Calculated properties

According to DFT (PBE), L10 NiCu has an average electron speed at the Fermi level of 2.733 10⁵ m/s.
At the r2SCAN meta-GGA level, BaSi (space group Cmcm) (remark: doubtful) shows an average electron speed at the Fermi level of 3.011 10⁵ m/s.